Simulation summary

CuFe2Se4 (space group No. 12) by HISS (remark: doubtful: it relaxed to a cell whose proportions differ from the given one's by over 8%) -> electronic DOS in a window of about ±0.2 eV centered on the Fermi energy 0.278 states/eV per atom, spin polarisation of the electronic states near the Fermi level 97.79 %, largest single-site spin moment (m_max) 3.408 μ_B
Ge3SeTe2 (space group P3m1) by r2SCAN+rVV10 -> elastic Debye temperature θ_D 237.7 K
NbW3Se6Te2 (space group No. 156) by r2SCAN+D3(BJ) -> mean atomic volume 22.0 Å³ per atom
CaCuAsF (space group No. 129), in the SrCuAsF lattice by r²SCAN -> electronic DOS in a window of about ±0.2 eV centered on the Fermi energy 0.411 states/eV per atom